Computed values

r2SCAN meta-GGA predicts that carbon diselenide (CSe2) (Pa-3) (under 0.5 GPa pressure) (remark: doubtful: it includes the strain energy of another functional's geometry) has a relative enthalpy ΔH vs. the Cmce polymorph of 4.390 meV/atom.